DFT (PBE) gives LaO$_{2}$STi (No. 123) (at 4 gigapascals) a lattice parameter along the a axis of 3.973 Å, a c-axis lattice parameter of 4.722 Å, a ρ$_{calc}$ of 5.590 g/cc, an average nearest-neighbor distance of 2.226 Å, a min. La–1NN distance of 2.809 Å and a first-shell La bond distance (max.) of 3.085 Å. DFT (PBE) predicts that YTaO4 (P-4m2) (at 12 GPa) has a lattice parameter along the a axis of 3.530 Å, a c-axis lattice parameter of 5.266 Å, a ρ$_{calc}$ of 8.450 g/cc, an average nearest-neighbor distance of 2.093 Å, a min. Ta–1NN distance of 2.022 Å and a first-shell Ta bond distance (max.) of 2.022 Å. Experiment gives YTaO4 (phase not stated) at ambient pressure a density of 7.5 g/cm³ (Nb-activated phosphor). DFT (PBEsol) gives Cu$_{3}$S$_{2}$Se (No. 187) (+2.4% [0001] uniaxial strain) a lattice parameter along the a axis of 3.780 Å, a c-axis lattice parameter of 16.95 Å, a ρ$_{calc}$ of 5.282 g/cc, an average nearest-neighbor distance of 2.248 Å, a min. S–1NN distance of 2.183 Å and a first-shell S bond distance (max.) of 2.354 Å. r2SCAN meta-GGA gives Ge2ZrTiO8 (P2) (-1.5% biaxial strain in the (001) plane) a lattice parameter along the a axis of 5.288 Å, a unit cell dimension b of 5.307 Å, a c-axis lattice parameter of 5.593 Å, a ρ$_{calc}$ of 4.946 g/cc, an average nearest-neighbor distance of 1.883 Å and a min. Ge–1NN distance of 1.842 Å. DFT (PBEsol) gives Mg$_{2}$O$_{5}$Zn$_{3}$ (No. 119) (-0.75% [001] uniaxial strain) a lattice parameter along the a axis of 3.247 Å, a c-axis lattice parameter of 22.48 Å, a ρ$_{calc}$ of 4.550 g/cc, an average nearest-neighbor distance of 1.972 Å, a min. Zn–1NN distance of 1.974 Å and a first-shell Zn bond distance (max.) of 1.978 Å. DFT (PBE) gives β-manganese(IV) oxide (No. 136) (at 5 gigapascals) a lattice parameter along the a axis of 4.430 Å, a c-axis lattice parameter of 2.881 Å, a ρ$_{calc}$ of 5.107 g/cc, an average nearest-neighbor distance of 1.889 Å and a Mn-site bond length averaged over the 6 nearest neighbours of 1.896 Å. Measurements on MnO2 (pyrolusite (β, rutile type), P42/mnm) at ambient pressure find a = 4.404, c = 2.876 Å. Measurements on MnO2 (pyrolusite, P42/mnm) at ambient pressure find a density of 5.233 g/cm³ (298 K, X-ray cell volume). DFT (PBE) predicts that GaInAsSb (P3m1) (-0.75% biaxial strain in the (0001) plane) has a lattice parameter along the a axis of 4.352 Å, a c-axis lattice parameter of 21.61 Å, a ρ$_{calc}$ of 5.358 g/cc, an average nearest-neighbor distance of 2.631 Å, a min. Sb–1NN distance of 2.675 Å and a first-shell Sb bond distance (max.) of 2.868 Å. DFT (PBEsol) predicts that N$_{3}$TiVZr (No. 156) has a lattice parameter along the a axis of 3.037 Å, a c-axis lattice parameter of 7.377 Å, a ρ$_{calc}$ of 6.538 g/cc, an average nearest-neighbor distance of 2.117 Å, a min. Ti–1NN distance of 2.100 Å and a first-shell Ti bond distance (max.) of 2.129 Å. DFT (PBEsol) gives InGaO3 (Cm) (-1.6% biaxial strain in the (010) plane) a lattice parameter along the a axis of 12.34 Å, a unit cell dimension b of 3.261 Å, a c-axis lattice parameter of 5.928 Å, a ρ$_{calc}$ of 6.559 g/cc, an average nearest-neighbor distance of 1.932 Å and a min. In–1NN distance of 1.998 Å. r2SCAN meta-GGA gives InPtRuSb (No. 8) (-1.2% (001) biaxial strain) a lattice parameter along the a axis of 12.80 Å, a unit cell dimension b of 4.227 Å, a c-axis lattice parameter of 5.653 Å, a ρ$_{calc}$ of 11.62 g/cc, an average nearest-neighbor distance of 2.671 Å and a min. In–1NN distance of 2.651 Å. PBE+U predicts that BaFe$_{2}$LaO$_{5}$ (No. 51) has a lattice parameter along the a axis of 8.248 Å, a unit cell dimension b of 3.977 Å and a c-axis lattice parameter of 7.809 Å. DFT (PBEsol) predicts that In4NSb3 (P-4m2) has a lattice parameter along the a axis of 4.332 Å, a c-axis lattice parameter of 12.22 Å, a ρ$_{calc}$ of 6.072 g/cc and an average nearest-neighbor distance of 2.606 Å. r2SCAN meta-GGA predicts that cubic caesium lead bromide has a lattice parameter along the a axis of 5.944 Å, a ρ$_{calc}$ of 4.586 g/cc and an average nearest-neighbor distance of 3.218 Å. Measurements on it find a = 5.874 Å (perovskite, high-temperature form). Measurements on CsPbBr3 (orthorhombic, Pnma) find a density of 4.86 g/cm³. DFT (PBEsol) gives HfMoN$_{4}$Nb$_{2}$ (No. 10) (+1% (001) biaxial strain) a lattice parameter along the a axis of 5.087 Å, a unit cell dimension b of 2.954 Å, a c-axis lattice parameter of 5.751 Å, a ρ$_{calc}$ of 9.918 g/cc, an average nearest-neighbor distance of 2.214 Å and a min. Nb–1NN distance of 2.218 Å. DFT (PBEsol) predicts that Ge$_{2}$SiSn$_{3}$ (No. 44) has a lattice parameter along the a axis of 4.266 Å, a unit cell dimension b of 4.292 Å, a c-axis lattice parameter of 18.30 Å, a ρ$_{calc}$ of 5.247 g/cc, an average nearest-neighbor distance of 2.586 Å and a min. Si–1NN distance of 2.494 Å. DFT (PBE) predicts that ErFe9Si4 (I4/mcm) has a lattice parameter along the a axis of 7.704 Å and a c-axis lattice parameter of 11.53 Å.